TiSi2 (space group Cmcm), interstitial N, under 1 bar of N2, if no compound forms / RPBE on rescaled r2SCAN geometries (remark: not checked against measurements) / log10 of the nitrogen solubility (atoms per host atom) at 100 °C: -25.1 / log10 of the nitrogen solubility (atoms per host atom) at 400 °C: -16.2 / log10 of the nitrogen solubility (atoms per host atom) at 800 °C: -12.0
cubic CoSi (space group #198), N interstitial, under 1 bar each of NH3 and H2, if no compound forms / PBEsol on rescaled r2SCAN geometries (remark: not checked against measurements) / log10 of the nitrogen solubility (atoms per host atom) at 100 °C: -48.0 / log10 of the nitrogen solubility (atoms per host atom) at 400 °C: -26.1 / log10 of the nitrogen solubility (atoms per host atom) at 800 °C: -15.7
trigonal Ni2Al3 (space group #164), N interstitial, under 1 bar each of NH3 and H2, if no compound forms / PBEsol on rescaled r2SCAN geometries (remark: not checked against measurements; the lowest interstitial has a host atom off its site, which may take a high barrier to reach; in the undisturbed crystal it would dissolve less, bind to vacancies more strongly and perhaps move faster) / log10 of the nitrogen solubility (atoms per host atom) at 100 °C: -18.1 / log10 of the nitrogen solubility (atoms per host atom) at 400 °C: -9.1 / log10 of the nitrogen solubility (atoms per host atom) at 800 °C: -4.8